First-principles data

formula  symmetry  case  method  electron work function [eV]
S₄Sb₃Ti₂(001) surface  P1̄  -  r2SCAN+D4  5.70
CoNi3Si6P2  R-3m  (0001) surface, no spin  r2SCAN meta-GGA  4.81
PdInTe2  P-3m1  (0001) surface  r2SCAN+rVV10  4.10
As₂GeMn₃(101̄0) surface  P6₃/mmc  -  r2SCAN meta-GGA  4.86
Al₅Re₃Sm₄(010) surface  C222₁  -  DFT (PBEsol)  3.90
Bi₃Nb₂Sc₃(101̄0) surface  P6₃/mcm  -  r2SCAN+rVV10  3.55
Al₂FeOsTa₂(103) surface  P4/mmm  -  r2SCAN meta-GGA  4.53
InPbPdPt(131) surface  Cmcm  -  DFT (PBEsol)  4.44